Computed values

crystal  symmetry  functional  remark  energy of mixing from CaNi2Ga2 and CaNi2Al2 in the I4/mmm structure [meV/atom]
Ca2Ni4AlGa3  C222  DFT-HSE06  doubtful: it includes the strain energy of another functional's geometry  -0.114
Al3Ca2GaNi4  No. 21  DFT-HSE06  doubtful: it includes the strain energy of another functional's geometry  -0.033